First-principles data

Compound	Space group	System	Theory	Remark	Result
cubic iridium	Fm-3m	stretched along [111], otherwise unconstrained	r2SCAN	past the first instability in r2SCAN	interatomic distance for the most elongated Ir–Ir neighbor pair under 10% tensile strain 2.889 Å; interatomic distance for the most elongated Ir–Ir neighbor pair under 12.5% tensile strain 2.933 Å; interatomic distance for the most elongated Ir–Ir neighbor pair under 15% tensile strain 2.978 Å; interatomic distance for the most elongated Ir–Ir neighbor pair under 17.5% tensile strain 3.023 Å; interatomic distance for the most elongated Ir–Ir neighbor pair under 20% tensile strain 3.069 Å; interatomic distance for the most elongated Ir–Ir neighbor pair under 22.5% tensile strain 3.115 Å
gas-phase dissociative ionization e⁻ + SiMe3(O2CH) → SiMe3 + O2CH⁺ (rearranged) + 2 e⁻	-	-	ωB97M-V//ωB97X-D3(BJ)	not checked against measurements	thermochemical reaction threshold ΔE(0 K) 12.95 eV